ωB97M-V//r²SCAN+rVV10 gives the ligand transfer F* + HCl → Cl* + HF, which hands Cl to a top Zn atom (originally bonded to 5 F) on ZnF2 (110) surface (1.65 nm² surface cell) (remark: not checked against measurements) a reaction energy from the separated reactants to the separated products of -0.11 eV, a final-state energy before desorption, relative to the separated reactants of -0.80 eV, an E_des of the gaseous product of 0.68 eV and an E_rxn for the most stable form of the surface found, isolated reactants to isolated products of -0.29 eV.
rev-vdW-DF2 predicts that MoBr3 adsorbed on Si-terminated Mo3Si(110) has a smallest bond length between Mo of the adsorbate and Si of the surface of 2.43 angstrom, a shortest Mo_ads–Mo_surf distance of 2.64 angstrom, a smallest bond length between Br of the adsorbate and Mo of the surface of 2.72 angstrom, a smallest bond length between Br of the adsorbate and Si of the surface of 2.65 angstrom and a longest Mo-Br bond length in the adsorbate of 2.82 angstrom.
HSE06 hybrid DFT predicts that a C_O center in monoclinic HfO2 [P21/c, #14] (4-fold Hf-coordinated O site, mean distance 2.20 Å, total magnetic moment 0 μB for q = 0 and 1 μB for q = -1) (remark: one charge is never the lowest (negative U)) has a generalised configuration coordinate offset ΔQ between the 0 and -1 charge states of 6.87 amu^½ Å and a max. atomic displacement, 0/-1 of 0.72 angstrom.
r²SCAN+rVV10 gives atomic H adsorbed on fluorinated α-Al2O3(1-102), with 8.2 terminal F and 8.2 bridging F per nm² (coverage of 0.82 × 10¹⁴ cm⁻²) (remark: the surface is metastable, as it has a lower form) a surface preparation energy (distortion to the adsorption geometry) of 0.00 eV, an interaction term of the adsorption energy, with adsorbate and surface in their deformed geometries of -0.07 eV, a nonlocal dispersion contribution to the adsorption energy of -0.03 eV, an adsorption-induced change in zero-point energy of 0.03 eV and a maximum harmonic frequency of the adsorbate of 242 cm⁻¹.
PBE0-D3(BJ)//ωB97X-D3(BJ) gives the gas-phase ion-pair formation e⁻ + SeHPh → SePh⁺ + H⁻ + e⁻ (remark: not checked against measurements) a thermochemical threshold at 0 K of 10.51 eV.
r2SCAN meta-GGA gives near-interfacial O_i defect in an a-Al2O3/a-InGaZnO4 stack (5.3 Å into the amorphous InGaZnO4 from interface 2, bonded to 1 Ga + 1 O + 1 Zn at charge +2, bonded to 1 Ga + 2 In at charge -2) (remark: one site in one model; the same calculation in HSE06 missed its lab check) an effective correlation energy U (negative for negative-U behavior), charge state 0 of 0.49 eV.
DFT (PBEsol) gives wurtzite Al0.75Sc0.25N with Zr on 12.5% of the cation sites and compensating vacancies on 4.17% of the cation sites (stress-free, one quasi-random Al28Sc12Zr6N48 cell) (remark: not checked against measurements) a unit-cell edge length a of 3.344 angstrom and a unit-cell parameter c of 4.811 angstrom.
transition-state theory on ωB97M-V predicts that the gas-phase reaction Sr(OiPr)2 → SrH(OiPr) + Me2CO (remark: not checked against measurements; the saddle lies below the separated products) has a log10 of the high-pressure-limit rate constant in s⁻¹ at 200 °C of -3.0, a log10 of the high-pressure-limit rate constant in s⁻¹ at 300 °C of 0.9 and a log10 of the high-pressure-limit rate constant in s⁻¹ at 400 °C of 3.7.
B2GP-PLYP-D3(BJ)//ωB97X-D3(BJ) predicts that the gas-phase electron-impact dissociative ionization SiCl2(NCO) + e⁻ → Cl⁺ + SiCl(NCO) + 2e⁻ (remark: not checked against measurements) has a thermochemical threshold at 0 K of 15.77 eV.
a collision-limit estimate on PBE0-D3(BJ) gives the gas-phase reaction BF3(NHMe2) → BF3 + HNMe2 (remark: not checked against measurements) a log10 k∞ (s⁻¹), upper bound, 200 °C of 5.9, a log10 k∞ (s⁻¹), upper bound, 300 °C of 8.1 and a log10 k∞ (s⁻¹), upper bound, 400 °C of 9.6.
LAK on r²SCAN geometries gives crystalline InGaZnO4 (R3m) at a substitutional Ta doping level of 3.1×10²¹/cm³ (Zn-site fraction 25%) (ordered uncharged dopants of point symmetry m, crystal with separate gallium and zinc layers, r2SCAN-optimized lattice of the undoped material, spin-orbit effects ignored) (remark: not checked against measurements; another form is close in energy, and other methods may prefer it; the mass is rough, as the band is strongly mixed) a doped-to-undoped band velocity ratio at the Fermi surface, corrected for supercell band folding of 0.92.
scalar-relativistic Hartree-Fock predicts that the Li–Na pair (neutral atoms, isolated) (b = 0 trajectory on the lowest electronic state found, as a function of relative translational energy) (remark: not checked against measurements) has a closest-approach distance at 1 eV of 2.014 angstrom, a closest-approach distance at 3 eV of 1.530 angstrom, a closest-approach distance at 10 eV of 1.069 angstrom, a closest-approach distance at 30 eV of 0.802 angstrom, a closest-approach distance at 100 eV of 0.557 angstrom and a closest-approach distance at 300 eV of 0.3323 angstrom.
HSE06 hybrid DFT predicts that Pd2In3 [P-3m1] (r2SCAN structure) has a ballistic conductance per unit area across the (0001) plane of 0.432 ×10¹⁵ S/m², a ballistic conductance per unit area across the (10-10) plane of 0.549 ×10¹⁵ S/m², a ballistic conductance per unit area across the (11-20) plane of 0.534 ×10¹⁵ S/m² and a ballistic conductance per unit area across the (10-11) plane of 0.526 ×10¹⁵ S/m².
r²SCAN+rVV10 gives a gain peak (mostly the N-H stretch of hydrogen-bonded NH bonded to two Si) in the infrared difference spectrum (after less before, reacting groups only, field normal to the surface, 20 cm-1 line width) of the step N-H* + SiH3(NiPr2) → N-SiH3* + HNiPr2 on β-Si3N4(0001) with 6.0 NH2 and 6.0 NH per nm² (1.5 nm² cell) (remark: not checked against measurements; the product may have lower forms) an IR intensity gained per cell (single-line equivalent at equal height) of 23 km/mol.
scalar-relativistic r²SCAN gives the Co–Cu pair (neutral atoms, isolated) (lowest electronic state found, unrestricted calculation) a ⟨S**2⟩ at r = 1.2 Å of 0.00, a ⟨S**2⟩ at r = 1.3 Å of 2.05, a ⟨S**2⟩ at r = 1.4 Å of 2.11, a ⟨S**2⟩ at r = 1.5 Å of 2.08, a ⟨S**2⟩ at r = 1.6 Å of 2.06 and a ⟨S**2⟩ at r = 1.8 Å of 2.04.
rev-vdW-DF2 predicts that AlH(CH3)2Cl on Al-terminated Al3Ti(110) has a longest Al-C bond length in the adsorbate of 2.12 angstrom, an Al–Cl bond distance in the adsorbate of 2.37 angstrom and an Al–H bond distance in the adsorbate of 1.83 angstrom.